DFT results

hybrid DFT (HSE06) gives an O vacancy plus H close to the interface between orthorhombic-phase Hf0.5Zr0.5O2(100) and amorphous SiO2 (orthorhombic Hf0.5Zr0.5O2 side, distance to interface 1 = 1.8 Å) (remark: one site in one model; the defect moves or rebonds away from this site; the passivant doesn't stay bonded at the defect; includes a wider rearrangement of the stack; its depth differs with its charge; not checked against measurements) an energy released on binding a free H atom, with the defect in charge state +2 both before and after of 0.30 eV.
RPBE ΔSCF on r2SCAN+rVV10 geometries gives an O atom (bonded to H and C, and to Ta of the surface) of intact adsorbed acetylacetone (enol) on clean Ta(110) (surface coverage 0.81 nm⁻²) (remark: not checked against measurements) a core-level O 1s binding-energy shift (relative to O bonded to H and C in gaseous Hacac, after adding the adsorbate-free surface's work function) of -0.34 eV.